{"compound": "amorphous indium gallium zinc oxide with an atomic ratio of In:Ga:Zn = 3:2:1", "system": "H atom (of a hydroxyl; nearest O at 0.979 and 1.93 Å; its O has In at 2.10 Å (which has 5 O), Zn at 2.17 Å (5 O), In at 2.41 Å (4 O)) at interstitial H (charge -1; as a hydroxyl; nearest metals Zn at 2.3 Å, In at 2.5 Å, Ga at 2.6 Å, In at 2.8 Å and In at 3.4 Å)", "method": "HSE06 on r2SCAN geometries", "remark": "such values missed their lab check, which had only other elements; a learned potential made the glass; it may ionize in a larger cell; metals trap two of the electrons, and in HSE06 such forms are almost never as stable as charge +1", "²H NMR quadrupolar coupling parameter C_Q [MHz]": 0.259, "η (EFG)": 0.01}
{"compound": "hydroxylated α-cristobalite SiO2(101) (single silanols, 4.9 OH/nm²)", "system": "C atom (in C6H6N; bonded to H and 2 C; one of 5 alike) of the adsorbed product of the step OH* + aniline → NHPh* + H2O, adsorbed at a surface density of 0.61 × 10¹⁴ per cm²", "method": "PBEsol ΔSCF on r2SCAN+rVV10 geometries", "remark": "its lab check passed, but had no case like this; the product may have lower forms", "C 1s core-electron binding energy (CEBE) from the adsorbate-free substrate's vacuum level on a scale anchored to one measured line [eV]": 289.95}
{"compound": "HfN (hafnium mononitride)", "space_group": "Fm-3m, cubic", "system": "random distribution of Cl on the N sublattice, 12.0 defects per 100 lattice sites, i.e. 24% of the N sublattice", "method": "DFT-PBEsol", "remark": "the lattice partly rebuilt itself on relaxing; a cell changed shape, which a film might not allow; not fully relaxed", "N(E_F) [states/(eV atom)]": 0.37}
{"compound": "clean Cu2O(111)", "system": "ordered monolayer of the thiol C6H5F9S (R-SH → RS* + H*, R = 1H,1H,2H,2H-perfluorohexyl, H* on a surface anion), molecular coverage 2.15 nm⁻², 2 per periodic cell", "method": "optB88-vdW on rev-vdW-DF2 geometries", "remark": "this kind of calculation missed its lab check; such changes were mostly too negative; a non-stoichiometric surface may be more stable; includes a rearrangement of the surface", "coating-induced vacuum level shift without band bending [eV]": -0.24}
{"compound": "aqueous Sn(OH)3-OSn(OH)3 + F⁻ reaction (Sn–O cleavage, SnO2 cluster model)", "system": "2 additional explicit water molecules, 1 M etchant, pathway in which the metal first binds the incoming group", "method": "PBE0-D3(BJ)/SMD//B3LYP-D4", "remark": "this method missed its lab check; includes the metal's uptake of water; the metal may hold too few waters; forms with a further bridge, which can be much lower, were left out", "ΔG_RC relative to isolated reactants (T = 25 °C) [kJ mol⁻¹]": -53.8, "Gibbs energy of activation for TS1 measured from the separated reactants (Sn-F formation and H transfer, 25 °C) [kJ mol⁻¹]": -40.8, "Gibbs energy with respect to the infinitely separated reactants of the intermediate with the bond intact and a new group other than water coordinated to the metal at 25 °C [kJ mol⁻¹]": -92.3, "ΔG_TS2 relative to the free reactants (Sn-O breaking, T = 25 °C) [kJ mol⁻¹]": -51.4, "ΔG_PC relative to isolated reactants (T = 25 °C) [kJ mol⁻¹]": -63.9}
{"compound": "product complex of the gas-phase reaction CoCp(CO)2 + Si(NH2)4 → Co(NHSi(NH2)3)(CO)2 + CpH", "system": "singlet; second reactant: a molecular model of an amino group; surface modeled: silicon nitride", "method": "ωB97M-V//ωB97X-D3(BJ)", "remark": "not checked against measurements", "enthalpy change from the free reactants at 298 K [kJ mol⁻¹]": 84.3}
{"compound": "low-density amorphous structure of InGaZnO4 at 4.75 grams per cubic centimetre", "system": "Ga atom (bonded to 4 O; 3.39 Å from the defect) at an O vacancy holding two H (charge 0; as two H on metals; the missing O was bonded to 1 Ga and 2 Zn; nearest metals Ga at 1.8 Å, Zn at 2.0 Å, Zn at 2.8 Å, In at 2.9 Å and Ga at 3.7 Å)", "method": "LAK on r2SCAN geometries", "remark": "such values missed their lab check; a learned potential made the glass", "nuclear quadrupole coupling constant C_Q of ⁷¹Ga [MHz]": 22.2}
{"compound": "pseudomorphic Ni on Au(110)", "system": "1 monolayer", "method": "r2SCAN+rVV10", "remark": "includes a change of the substrate itself; a form with a torn or sheared substrate is lower", "work function [eV]": 4.22, "shortest distance between the first layer and substrate Au atoms [Å]": 2.51, "mean Bader charge per first-layer atom [e]": 0.40, "magnitude of the Hirshfeld spin population N↑ − N↓ per atom in the top layer [μ_B]": 1.09, "top-layer d-band center, ε_d − E_F [eV]": -1.80}
{"compound": "3C-carborundum", "system": "Ba-for-Si substitution, +2 charge state with 4 unpaired e⁻, excluding scattering by free carriers", "method": "HSE06 (partly with r2SCAN force constants) + T-matrix and Boltzmann transport", "remark": "the same calculation in r2SCAN missed its lab check on dopants that give free carriers; the defect's scattering is probably a little low; leaves out scattering by the defect's spin or reorientation; may not be converged in the phonon mesh", "κ_ph (T = 300 K, n_def = 1 × 10¹⁷ cm⁻³) [W/mK]": 537, "κ_lat(300 K) at a defect concentration of 1×10¹⁸ cm⁻³ [W/mK]": 513, "κ_L at 300 K with 1 × 10¹⁹ defects/cm³ [W/mK]": 401, "lattice thermal conductivity at 300 K for a defect concentration of 1 × 10²⁰ cm⁻³ [W/mK]": 174}
{"compound": "SiH3Cl adsorbed on Si-terminated NiSi2(111) precovered with 3.3 (EtCp) per nm²", "system": "1.54 nm² cell", "method": "RPBE//rev-vdW-DF2", "remark": "the same calculation in rev-vdW-DF2 missed its lab check on clean surfaces; the layer has a lower arrangement that the search missed; the search may have missed a lower arrangement of the layer", "adsorbate binding energy (negative = attractive) [eV]": 0.16}
{"compound": "Bi_3 on one layer of hexagonal BN (h-BN)", "system": "lowest total energy among the structures sampled, no cluster-surface reaction", "method": "r2SCAN+rVV10", "remark": "this method missed its lab check", "cluster binding energy per atom vs. separated adatoms on the surface (positive = bound) [eV]": 1.45, "single-atom removal energy, referenced to an isolated adatom on the surface [eV]": 2.13, "E_b = (E_slab + n E_atom − E_cluster/slab)/n [eV]": 1.63}
{"compound": "Pca2_1 ZrO2(001) ferroelectric capacitor with Si-terminated CoSi2(001) electrodes under short-circuit boundary conditions", "system": "thickness = 8 cation planes, misfit strain applied to the fluorite-type CoSi2 electrodes, abrupt interfaces and a single domain assumed, polarization w.r.t. nonpolar cubic fluorite", "method": "TASK on r2SCAN+rVV10 geometries", "remark": "not checked against measurements", "through-thickness electric field in the film (positive along P, negative against it) [MV/cm]": 0.1}
{"compound": "antipolar o-ZrO2 (Pbca) with 3.12% of cation sites occupied by Ca and 3.12% by Mo", "system": "no applied stress, one SQS realization with cell contents Zr30CaMoO64", "method": "DFT (LDA)", "remark": "not checked against measurements", "short lattice constant of the pseudocubic cell [Å]": 4.988, "intermediate-length cell edge in the pseudocubic setting [Å]": 5.034, "longest edge of the pseudocubic cell [Å]": 5.209}
{"compound": "zincblende gallium(III) arsenide", "system": "missing Ga atom, spin magnetic moments of 3 and 2 μB in charge states 0 and -1, respectively", "method": "DFT-HSE06", "remark": "the spin is unsure; such energies were too low in their lab check", "vertical photoluminescence energy for electron capture at charge 0 [eV]": 0.86, "vertical photoionization energy for electron emission from charge state -1 [eV]": 1.33, "optical ionization energy (vertical) for hole detrapping from charge 0 [eV]": 0.48}
{"compound": "pristine m-HfO2(-111)", "system": "ordered monolayer of the phosphonic acid C6H7O3P (R-PO(OH)2 → RPO3H* + H*, R = phenyl, H* on a surface anion)", "method": "BEEF-vdW on rev-vdW-DF2 geometries", "remark": "not checked against measurements; a small difference, which magnifies errors; at one density or more, a proton has passed between the heads, so the equation gives their average form; at one density or more, protons moved, so the layer isn't quite the equation's product", "differential reaction energy per molecule from 2.29 to 4.58 molecules/nm² (negative = favorable) [eV]": -0.9}
{"compound": "elemental silicon-I", "system": "interstitial Rh atom, charge-state-specific ground-state geometry", "method": "DD-r2SCAN", "(0/+) donor level above the valence band [eV]": 0.17, "pressure coefficient of ε(+1/0) − E_V [meV/GPa]": -6, "rate of change with pressure of E_C − E_T for the (+1/0) level [meV/GPa]": -11}
{"compound": "V_O–2H complex near the interface of a-Al2O3 on a-InGa3Zn2O8", "system": "0.7 Å into the a-Al2O3 from interface 1", "method": "DFT-r2SCAN", "remark": "one site in one model; a lower structure may be missing; includes a wider rearrangement of the stack; not checked against measurements", "energy required to remove 2 H as free atoms, with the charge staying at +2 [eV]": 4.54}
{"compound": "surface step CH2CHCH* + O* → CHCHCH* + OH* on the (0001) face of cobalt", "method": "rev-vdW-DF2", "transition-state C–H bond length for the bond being broken [Å]": 1.48, "H-O bond length in the transition state (forming bond) [Å]": 1.27, "absolute value of the transition-state imaginary frequency, frozen slab [cm^-1]": 1541, "net Bader charge of the adsorbate at the transition state [e]": -1.48, "zero-point energy correction to the forward activation energy [eV]": -0.12}
{"compound": "amorphous InGaO_x (In/Ga = 3/1)", "system": "Ga atom (neighbours O at 1.81, 1.83 and 1.92 Å; H at 1.60 Å; nearest metal Ga at 3.06 Å; 1.6 Å from the defect) at an O vacancy holding two H (charge +2; as one H on metal and a hydroxyl; the missing O was bonded to 2 In and 2 Ga; nearest metals Ga at 2.0 Å, In at 2.2 Å, Ga at 2.2 Å, In at 2.7 Å and Ga at 3.4 Å)", "method": "DFT-r2SCAN", "remark": "such values missed their lab check; a learned potential made the glass", "nuclear quadrupole coupling constant C_Q of ⁷¹Ga [MHz]": 19.6, "η (EFG)": 0.38}
{"compound": "TiN", "space_group": "Fm-3m", "system": "(153) surface, unreconstructed, vicinal to N-ended (111), lowest-energy edge termination in PBEsol at midway chemical potentials, whose least coordinated atom is N with 3 neighbours, with 1 fewer N atom per period than the crystal and its terraces would have", "method": "RPBE on rescaled PBEsol geometries", "remark": "not checked against measurements", "surface energy per unit area (chemical potentials midway between the pure elements' limits) [J/m^2]": 2.0}
{"compound": "reaction [Sn(H2O)5]²⁺ + F⁻ ⇌ [SnF(H2O)3]⁺ + 2 H2O in aqueous solution", "method": "PBE0-D3(BJ)/SMD//B3LYP-D4 with no outer waters", "remark": "the same calculation in ωB97M-V/SMD missed its lab check; the method's mean absolute error on like measurements is 8.8 log units", "lg K for complex formation at 25 °C": 22.3}
{"compound": "amorphous In-Ga-Zn oxide (In:Ga:Zn = 2:1:1)", "system": "In atom (bonded to 6 O; 3.62 Å from the defect) at an O vacancy holding one H (charge -1; as H on metal; the missing O was bonded to 2 In and 2 Zn; nearest metals Zn at 1.5 Å, In at 2.1 Å, In at 2.2 Å, Zn at 2.4 Å and In at 3.4 Å)", "method": "LAK on r2SCAN geometries", "remark": "such values missed their lab check, which had only other elements; a learned potential made the glass; it may ionize in a larger cell; metals trap two of the electrons, and in HSE06 such forms are almost never as stable as charge +1", "¹¹⁵In nuclear quadrupole coupling constant (C_Q) [MHz]": 209}
{"compound": "substrate-free ZrO2 film with a thickness of 5 cation layers, cut parallel to the (111) plane of the polar Pca21 crystal", "system": "[001] polar axis, 1×2 in-plane cell, 3 OH⁻ per 92 Å² cell bound to the positive side, each balanced by one H⁺ bound to the negative side", "method": "PBEsol on r2SCAN+rVV10 geometries", "remark": "not checked against measurements; sensitive to the arrangement of H", "E_vac at the face with positive polarisation charge referenced to E_vac at the face with negative polarisation charge [eV]": 0.60}
{"compound": "reactant complex of the gas-phase ligand exchange SiH3N(CH3)2 + Al(CH3)3 → SiH2(CH3)(N(CH3)2) + AlH(CH3)2", "system": "singlet spin state", "method": "r2SCAN-D4//ωB97X-D3(BJ)", "remark": "not checked against measurements", "enthalpy change from the free reactants at 298 K [kJ mol⁻¹]": -93.1}